First-principles data

formula  case  method  restoring force on GaCl at 292.51 fs [eV/Å]
initially bare GaAs(110), then modified (added Cl: 1.5 per nm²)  recoil ejection of GaCl from the surface, kick along the outward normal to the group GaCl as a whole, which has 3 Ga-As bonds to the surface and whose Ga lies 1.79 Å below the highest atom, 1.35 nm² cell at 0 K, one trajectory after a recoil of 5.022 eV  r²SCAN molecular dynamics  0.13